Q: What does PET-MAD (a learned potential) give for the Cu Σ9(114) grain boundary (structure 2)?
A: The specific grain-boundary energy is 0.74 J/m² and the excess volume is 0.281 Å.

Task: estimate the r2SCAN (on a learned potential's structure, mesh ang: 32) result for a Σ3 coincidence site lattice (CSL) boundary on the (112) plane of Mo.
Answer: specific grain-boundary energy 0.71 J/m²

Task: estimate the r2SCAN result for a (11-21) GB in Ru.
Answer: specific grain-boundary energy 1.02 J/m², excess volume 0.0537 Å and RA 0.409 fΩ m²